Calculated properties

| crystal | symmetry | system | theory | result |
|---|---|---|---|---|
| Cu2InAlO4 | Imm2 | -1% biaxial strain in the (100) plane | PBEsol | longest distance from In to its first shell of neighbours 2.175 Å; strain normal to the (100) plane 0.899 % |
| Al3GaIn2N6 | No. 8 | (001) in-plane biaxial strain of -0.75% | PBE | longest distance from In to its first shell of neighbours 2.189 Å; strain normal to the (001) plane 0.558 % |
| InO4P | No. 62 | - | r2SCAN | longest distance from In to its first shell of neighbours 2.289 Å |
| As2In4PSb | No. 25 | - | PBEsol | longest distance from In to its first shell of neighbours 2.801 Å |
| Al2InN3 | No. 9 | (001) in-plane biaxial strain of -2.25% | PBEsol | longest distance from In to its first shell of neighbours 2.138 Å; strain normal to the (001) plane 1.449 % |
| Al3InSb4 | No. 25 | - | PBE | longest distance from In to its first shell of neighbours 2.851 Å |
| AsIn6P5 | No. 21 | (001) in-plane biaxial strain of +3% | PBEsol | longest distance from In to its first shell of neighbours 2.635 Å; strain normal to the (001) plane -3.470 % |
| Ag5InSn2 | No. 25 | (010) in-plane biaxial strain of +2.4% | PBE | longest distance from In to its first shell of neighbours 3.317 Å; strain normal to the (010) plane -2.988 % |